Simulation summary

Ag4Br3I (Pm-3m) was studied in DFT (r2SCAN), where its largest normal-mode wavenumber at the simulation cell's Brillouin-zone center equals 124.6 1/cm. NiIn (P63/mmc) was studied in SevenNet-l3i5 (machine-learned potential), where its largest normal-mode wavenumber at the simulation cell's Brillouin-zone center equals 213.6 1/cm. Within PET-MAD-S 1.6 (machine-learned potential), In6Bi2SbTe2Se (Cm) is found to have a largest normal-mode wavenumber at the simulation cell's Brillouin-zone center of 136.9 1/cm. Within DFT-LDA, Nb3Pd (Pm-3n) is found to have a largest normal-mode wavenumber at the simulation cell's Brillouin-zone center of 237.1 1/cm, a VRH Poisson's ratio of 0.342, a longitudinal sound speed in the polycrystalline material of 5.682 km s⁻¹, a v_t (polycrystal) of 2.782 km s⁻¹ and a Debye temperature from elastic wave velocities of 365.8 K. Zn3CdAs8 (P-3m1) was studied in DFT (PBEsol), where its largest normal-mode wavenumber at the simulation cell's Brillouin-zone center equals 201.5 1/cm and its energy of mixing ΔE_mix (reference states: CdAs2 and ZnAs2, both in space group P-3m1) equals 9.627 meV atom⁻¹. Bi2O2S (Pnnm) (at 12 GPa) was studied in DFT (PBEsol), where its largest normal-mode wavenumber at the simulation cell's Brillouin-zone center equals 569.8 1/cm. Within rVV10, BiSb3Se6 (Pmn21) is found to have a largest normal-mode wavenumber at the simulation cell's Brillouin-zone center of 199.2 1/cm and an energy of mixing ΔE_mix (reference states: Sb2Se3 and Bi2Se3, both in space group Pnma) of 1.308 meV atom⁻¹. Within hybrid DFT (HSE06), MgHfO3 (R3c) is found to have a largest normal-mode wavenumber at the simulation cell's Brillouin-zone center of 767.1 1/cm. Within MACE-MPA-0 (machine-learned potential), Na2CdPbO4 (I-42m) is found to have a largest normal-mode wavenumber at the simulation cell's Brillouin-zone center of 525.6 1/cm. Bi2AlGaO6 (Cm) was studied in revPBE0, where its largest normal-mode wavenumber at the simulation cell's Brillouin-zone center equals 735.6 1/cm. Within DFT (r2SCAN), Mg3Zn2S2SeTe2 (Cm) is found to have a largest normal-mode wavenumber at the simulation cell's Brillouin-zone center of 354.5 1/cm and an energy of mixing ΔE_mix (reference states: Zn5S2SeTe2 and Mg5S2SeTe2, both in space group Cm) of 42.35 meV atom⁻¹. Within DFT-LDA, antiperovskite Sr3SnO (Pm-3m) is found to have a largest normal-mode wavenumber at the simulation cell's Brillouin-zone center of 341.5 1/cm.